DFT results

At the HSE06 level, CuTeF6 (space group Fm-3m) (remark: doubtful: it includes the strain energy of another functional's geometry) shows a formation energy of -1.8 eV per atom.
At the SevenNet-l3i5 (machine-learned potential) level, AlPdO$_{2}$ (space group P6$_{3}$/mmc) shows a lowest optical phonon at the zone centre (negative if imaginary) of 63.67 cm⁻¹.